Calculated properties

| formula | case | functional | remark | trap level E_t − E_v (0/+1) [eV] | trap depth E_c − E_t (0/+1) [eV] |
|---|---|---|---|---|---|
| Si | Ge–Si complex (Ge_Si–Si_i), μ_tot(q = +1) = 1 μB, μ_tot(q = 0) = 0 μB, q = 0 in a metastable atomic configuration | DD-r²SCAN | one charge is never the lowest (negative U); it has rearranged away from the named sites | 0.70 | 0.45 |